Ti2Pd2Cu2GaAl in P-4m2
functional: r2SCAN meta-GGA
absolute value of eQV_zz/h at the copper nucleus: 1.33 MHz
highest Cu NQR frequency: 0.691 MHz
zz component of the Ga electric-field-gradient tensor in its principal axis system: 0.38 ×10²¹ V/m²
η of the EFG at Ga: 0.00
absolute value of eQV_zz/h at the gallium nucleus: 1.56 MHz
highest Ga NQR frequency: 0.779 MHz

Mg6Rh5Pt in Immm
functional: r2SCAN meta-GGA
total DOS at the Fermi energy calculated with SOC: 0.41 per eV per atom
cohesive energy with SOC: 4.02 eV atom⁻¹